Simulation summary

Within rev-vdW-DF2, the atomic F adsorbate on the Mo(100) slab (weakest-bound of 8 F_ads per cell (10.1 nm⁻²), lowest-energy site, the rest coadsorbed) is found to have a perpendicular height of fluorine measured from the outermost atoms of the clean surface of 1.50 Å, a nearest-neighbor F–Mo distance of 2.13 Å, a shortest distance from this fluorine atom to another fluorine atom of the layer of 3.15 Å and a Bader net atomic charge Q(F) of -0.67 e.